Formula & Space group & Case & Functional & Average outward relaxation of the first-neighbor shell around the defect [angstrom] & Maximum change in position of a host atom [angstrom] \\
\hline
triclinic In$_{2}$Ga$_{2}$Se$_{3}$Te & P1 & neutral selenium-on-tellurium antisite ($\mathrm{Se_{Te}}$), (100) biaxial strain ε = +1% (indexed on the ordered crystal's axes), 32 atoms per cell & PBE+D3(BJ) & -0.071 & 0.087 \\
orthorhombic InAlPAs & Pmm2 & neutral vacancy on the indium sublattice ($\mathrm{V_{In}}$), periodic cell with 32 atoms & LDA & -0.314 & 0.532 \\
rhombohedral PbCdSeTe & R3m & neutral vacancy on the lead sublattice ($\mathrm{V_{Pb}}$), periodic cell with 28 atoms & r2SCAN & 0.080 & 0.161 \\
fct iron platinum & - & neutral iron-on-platinum antisite ($\mathrm{Fe_{Pt}}$), periodic cell with 32 atoms & PBEsol & -0.030 & 0.045 \\